Calculated properties

wurtzite SiC, C interstitial by r²SCAN with HSE06 band edges → (-/2-) defect level above the top of the valence band 2.98 eV, (-/2-) defect level below the bottom of the conduction band 0.18 eV
tetragonal PrOsPO (space group P4/nmm, tetragonal), (001) surface, top layer P, then 2 Os by r²SCAN → work function 5.25 eV
orthorhombic CaMg₄Ag (space group Pmma, orthorhombic), (100) surface, top layer a half-occupied layer of Mg, then Mg and CaMgAg by r²SCAN → isotropic part of the surface stress tensor (positive for tension) 0.3 N/m
orthorhombic La₃AlO₆ (space group Cmc2₁, orthorhombic), interstitial H by DD-RSH-CAM → (+/-) defect level above the top of the valence band 4.79 eV, (+/-) defect level below the bottom of the conduction band 2.37 eV
monoclinic Ga₂O₃, C–Zr complex (C_O–Zr_Ga) by HSE (remark: C_O–Zr_Ga(+4) has rearranged away from the named sites; C_O–Zr_Ga(+4) may not be converged) → (4+/+) defect level above the top of the valence band 2.05 eV, (4+/+) defect level below the bottom of the conduction band 2.13 eV
orthorhombic GeF₂ (space group Pnma, orthorhombic) by r²SCAN+rVV10 → nearest-neighbour bond length d(Ge–F) 1.82 Å
bixbyite In₂O₃ (space group Ia-3, cubic), interstitial F, in the growth that favours it most by r²SCAN with HSE06 band edges (remark: further charges may be stable) → midgap formation energy 2.16 eV
AsO2 (space group Pnma) by r²SCAN+rVV10 with HSE06 band edges → n-type pinning energy below the conduction band minimum 1.83 eV
orthorhombic Ba₂Nb₂O₇ (space group Cmc2₁, orthorhombic), (130) surface, top layer O, then O and Ba by r²SCAN → occupied surface-state level above the bulk VBM 0.48 eV, isotropic part of the surface stress tensor (positive for tension) 0.4 N/m
LaV0.25Pd0.75O3 (space group P21/c), random alloy by r²SCAN+U (remark: The cell didn't keep the structure that is given, since it was strained by 6%, so its values are those of a distorted form) → mean V–O bond distance in the given structure 1.89 Å, mean Pd–O bond distance in the given structure 2.05 Å
tetragonal AgCuAl₂Se₄ (space group I-42m, tetragonal), Si substitutional on Al by HSE (remark: further charges may be stable) → (+/-) defect level above the top of the valence band 1.54 eV, (+/-) defect level below the bottom of the conduction band 0.21 eV
Sr2NdTaO6 (space group P21/c), Li on Sr's site by r²SCAN with HSE06 band edges → free-to-bound emission linewidth at room temperature (electron capture in charge state 0) 0.70 eV